Simulation summary

Calculations on a surface Zr atom (bonded to 6 O, and to Cl of the adsorbate; 1.5 Å below the adsorbate-free surface's top heavy atom) beside reacted SiMe3Cl (split into C3H9Si (on O) and Cl (on Zr)) on hydroxylated (-111) surface of monoclinic ZrO₂ with 4.5 bridging OH groups per nm² (coverage 0.75 per nm²) with PBEsol ΔSCF on r²SCAN+rVV10 geometries (remark: its lab check passed, but had no case like this; its calibration, in a metal, may not carry over; other products may be lower; less sure for a transition metal in a compound) yield an EB(Zr 3d5/2) (adsorbate-free surface E_vac = 0, calibrated to one experimental line) of 185.53 eV.